{"compound": "In4TeSSe2", "space_group": "Cm", "method": "HSE06+D3(BJ)", "remark": "doubtful: it includes the strain energy of another functional's geometry", "energy of mixing ΔE_mix (reference states: In2TeSe and In2SSe, both in space group Cm) [meV per atom]": 9.933}